First-principles data

* Mg2S3SeZn2 (P3m1, trigonal), +1.6% biaxial strain in (0001), no Poisson relaxation: DFT-PBEsol lowest Γ-point phonon frequency excluding acoustic modes (imaginary reported as negative) 54.72 cm⁻¹, orientationally averaged electronic relative permittivity ε_r,∞ 5.293, zero-frequency electronic refractive index (directional average) 2.300
* C2N3Ta5 (R-3m, rhombohedral): PET-OMat-S (machine-learned potential) lowest Γ-point phonon frequency excluding acoustic modes (imaginary reported as negative) 52.48 cm⁻¹
* romarchite (OSn), +1.5% biaxial strain parallel to (001): PBE+D3(BJ) lowest Γ-point phonon frequency excluding acoustic modes (imaginary reported as negative) 108.0 cm⁻¹
* Al2InLa2Sb (Imm2, orthorhombic): DFT-PBE lowest Γ-point phonon frequency excluding acoustic modes (imaginary reported as negative) -48.83 cm⁻¹
* MoS4W (P-6m2, hexagonal), using the WMoSe4 cell parameters: r²SCAN+rVV10 lowest Γ-point phonon frequency excluding acoustic modes (imaginary reported as negative) 15.58 cm⁻¹
* BrCl2Cu3 (Immm, orthorhombic): revPBE lowest Γ-point phonon frequency excluding acoustic modes (imaginary reported as negative) -58.33 cm⁻¹
* Al2CS (R3m, rhombohedral): DFT-PBE lowest Γ-point phonon frequency excluding acoustic modes (imaginary reported as negative) 147.6 cm⁻¹, orientationally averaged electronic relative permittivity ε_r,∞ 7.014, zero-frequency electronic refractive index (directional average) 2.648
* Pt2SnZn (F-43m, cubic): PET-OMAD-S (machine-learned potential) lowest Γ-point phonon frequency excluding acoustic modes (imaginary reported as negative) 94.25 cm⁻¹
* GaAlNP (R3m): DFT-PBE lowest Γ-point phonon frequency excluding acoustic modes (imaginary reported as negative) 116.4 cm⁻¹
* wurtzite InSb (P63mc, hexagonal): PBE+D3 lowest Γ-point phonon frequency excluding acoustic modes (imaginary reported as negative) 29.44 cm⁻¹
* Hf4N5Ti (I4/mmm, tetragonal): PET-MAD-S 1.6 (machine-learned potential) lowest Γ-point phonon frequency excluding acoustic modes (imaginary reported as negative) 70.03 cm⁻¹
* Ba3PbMn4O12 (P-3m1): PET-OMat-S (machine-learned potential) (remark: not the ground state) lowest Γ-point phonon frequency excluding acoustic modes (imaginary reported as negative) -147.2 cm⁻¹
* FeSi-type RuSi: PET-MAD-S 1.6 (machine-learned potential) lowest Γ-point phonon frequency excluding acoustic modes (imaginary reported as negative) 137.6 cm⁻¹
* AlGeSr (P-6m2, hexagonal): DFT-PBEsol lowest Γ-point phonon frequency excluding acoustic modes (imaginary reported as negative) 54.81 cm⁻¹
* PbSn4Se5 (I4/mmm): DFT-PBEsol lowest Γ-point phonon frequency excluding acoustic modes (imaginary reported as negative) 28.51 cm⁻¹
* S3W (Pm-3m, cubic), -1.2% biaxial strain parallel to (111): rev-vdW-DF2 (remark: doubtful) lowest Γ-point phonon frequency excluding acoustic modes (imaginary reported as negative) 61.01 cm⁻¹
* Ga4P3As (Amm2), at 3 GPa: DFT-r2SCAN lowest Γ-point phonon frequency excluding acoustic modes (imaginary reported as negative) 69.79 cm⁻¹, orientationally averaged electronic relative permittivity ε_r,∞ 9.607, zero-frequency electronic refractive index (directional average) 3.100
* C, sheet, +1% uniaxial strain in its plane, at right angles to a shortest lattice vector: CHGNet 0.3.0 (machine-learned potential) lowest Γ-point phonon frequency excluding acoustic modes (imaginary reported as negative) 460.1 cm⁻¹
* Mg6PSn (Amm2, orthorhombic): PET-OMat-S (machine-learned potential) lowest Γ-point phonon frequency excluding acoustic modes (imaginary reported as negative) -71.67 cm⁻¹
* Ag2AlGaS4 (I-4): DFT-PBEsol lowest Γ-point phonon frequency excluding acoustic modes (imaginary reported as negative) 35.08 cm⁻¹
* MgN2Si (P3m1, trigonal), +1.5% biaxial strain parallel to (0001): DFT-PBE lowest Γ-point phonon frequency excluding acoustic modes (imaginary reported as negative) 213.3 cm⁻¹, orientationally averaged electronic relative permittivity ε_r,∞ 4.850, zero-frequency electronic refractive index (directional average) 2.202
* BiInPt6 (P4/mmm, tetragonal): PET-MAD-S 1.6 (machine-learned potential) lowest Γ-point phonon frequency excluding acoustic modes (imaginary reported as negative) 60.01 cm⁻¹
* As2GaN3 (Pm, monoclinic): PET-MAD-S 1.6 (machine-learned potential) lowest Γ-point phonon frequency excluding acoustic modes (imaginary reported as negative) 75.74 cm⁻¹
* Al2SSe (P-3m1, trigonal): MACE-MPA-0+D3(BJ) (machine-learned potential) lowest Γ-point phonon frequency excluding acoustic modes (imaginary reported as negative) 34.13 cm⁻¹
* BN (P-6m2, hexagonal), +3% biaxial strain parallel to (0001): r²SCAN+rVV10 lowest Γ-point phonon frequency excluding acoustic modes (imaginary reported as negative) 58.23 cm⁻¹
* Br5Mg4P (P-62m, hexagonal), using the Mg4PCl5 cell parameters: DFT-r2SCAN lowest Γ-point phonon frequency excluding acoustic modes (imaginary reported as negative) 34.22 cm⁻¹
* löllingite-type As2Ru: DFT-PBEsol lowest Γ-point phonon frequency excluding acoustic modes (imaginary reported as negative) 129.0 cm⁻¹
* Co3W (Pm-3m, cubic): DFT-PBE lowest Γ-point phonon frequency excluding acoustic modes (imaginary reported as negative) 150.1 cm⁻¹
* Al2Mo (P4/mmm, tetragonal), -1.5% biaxial strain parallel to (001): DFT-PBE lowest Γ-point phonon frequency excluding acoustic modes (imaginary reported as negative) 153.1 cm⁻¹
* PtO2, sheet, +0.8% biaxial strain in its plane: DFT-PBEsol lowest Γ-point phonon frequency excluding acoustic modes (imaginary reported as negative) 490.2 cm⁻¹
* 2H-CuGaO2 (P63/mmc): PET-OMAD-S+D3(BJ) (machine-learned potential) lowest Γ-point phonon frequency excluding acoustic modes (imaginary reported as negative) 44.69 cm⁻¹
* Mo2Co3Ni3 (P4mm): SevenNet-0 (machine-learned potential) lowest Γ-point phonon frequency excluding acoustic modes (imaginary reported as negative) 129.4 cm⁻¹